Calculated properties

1. NaZnSbO4 [Pc]: the learned potential PET-MAD, at its own relaxed structure and not DFT's volume in a learned potential, at its own relaxed structure 13.06 Å³ per atom, formation energy in a learned potential, at its own relaxed structures -1.667 eV per atom, energy above rivals in a learned potential, at its own relaxed structures 78 meV per atom
2. NbW2ReP6 [Cm]: the learned potential PET-MAD, at its own relaxed structure and not DFT's volume in a learned potential, at its own relaxed structure 16.07 Å³ per atom, formation energy in a learned potential, at its own relaxed structures -0.486 eV per atom, energy above rivals in a learned potential, at its own relaxed structures 72 meV per atom
3. orthorhombic RbNa2BaH5 [Imm2]: the learned potential PET-MAD, at its own relaxed structure and not DFT's volume in a learned potential, at its own relaxed structure 19.11 Å³ per atom, formation energy in a learned potential, at its own relaxed structures -0.334 eV per atom, energy above rivals in a learned potential, at its own relaxed structures 70 meV per atom
4. hexagonal RbZr3N4 [P6_3mc]: the learned potential PET-MAD, at its own relaxed structure and not DFT's volume in a learned potential, at its own relaxed structure 14.26 Å³ per atom, formation energy in a learned potential, at its own relaxed structures -1.577 eV per atom, energy above rivals in a learned potential, at its own relaxed structures 33 meV per atom
5. CsZrSnF7 [C2/m]: the learned potential PET-MAD, at its own relaxed structure and not DFT's volume in a learned potential, at its own relaxed structure 18.13 Å³ per atom, formation energy in a learned potential, at its own relaxed structures -3.401 eV per atom, energy above rivals in a learned potential, at its own relaxed structures 9 meV per atom
6. orthorhombic ZrPdZn [Pnma]: the learned potential PET-MAD, at its own relaxed structure and not DFT's volume in a learned potential, at its own relaxed structure 16.81 Å³ per atom, formation energy in a learned potential, at its own relaxed structures -0.609 eV per atom, energy above rivals in a learned potential, at its own relaxed structures -14 meV per atom
7. ScGeTe [P-3m1]: the learned potential PET-MAD, at its own relaxed structure and not DFT's volume in a learned potential, at its own relaxed structure 27.10 Å³ per atom, formation energy in a learned potential, at its own relaxed structures -0.817 eV per atom, energy above rivals in a learned potential, at its own relaxed structures 197 meV per atom
8. AcPdBe [P63/mmc]: the learned potential PET-MAD, at its own relaxed structure and not DFT's volume in a learned potential, at its own relaxed structure 22.19 Å³ per atom, formation energy in a learned potential, at its own relaxed structures -0.418 eV per atom, energy above rivals in a learned potential, at its own relaxed structures 177 meV per atom
9. trigonal LiY2BCl2 [P-3m1]: the learned potential PET-MAD, at its own relaxed structure and not DFT's volume in a learned potential, at its own relaxed structure 20.39 Å³ per atom, formation energy in a learned potential, at its own relaxed structures -1.457 eV per atom, energy above rivals in a learned potential, at its own relaxed structures 45 meV per atom